DFT results

Calculations on TiPd5Au2 (I4/mmm) with DFT (r2SCAN) yield an abs. cross section per particle volume (small sphere in water, 400–700 nm) of 11 μm²/μm³ and an abs. cross section per particle volume (small sphere in water, 700–1350 nm) of 2.8 μm²/μm³.

With DFT (r2SCAN), we obtain for SrCaSn6 (R-3m) a DOS at the Fermi level (SOC included) of 0.41 per eV per atom.

Calculations on C12H12N2S2 (P21) with r2SCAN+rVV10 yield a K0 of 12 GPa.

With r2SCAN+rVV10, we obtain for LiTlSn2I6 (R3) an average volume per atom of 39.6 A^3/atom.